BeAl2SiN4 (space group I-42m) was studied in DFT-r2SCAN, where its bulk modulus equals 219 GPa. Within DFT-r2SCAN, the (021) face of Hf3MoZn2 (space group Cmmm) is found to have a work function of 3.8 eV. ErFeF6 (space group Fm-3m) was studied in DFT-r2SCAN, where its volume equals 17 Å³/atom. MgCuP (space group F-43m) was studied in DFT-r2SCAN, where its density equals 4.26 g/cm³, its energy above competing phases equals 112 meV/atom and its cohesive energy equals 3.40 eV/atom. The (110) surface of Hf2TiN3 (space group I4/mmm) was studied in DFT-r2SCAN, where its surface energy equals 1.6 J/m2. Within r2SCAN+rVV10, Sc2GeSe (space group R-3m) is found to have a bulk modulus of 82 GPa. Within DFT-r2SCAN, CuAgAu2 (space group P4/mmm) is found to have a bulk modulus of 139 GPa. C2H6S2 (space group P2_1/c) was studied in r2SCAN+D4, where its lattice energy equals 53.7 kJ/mol.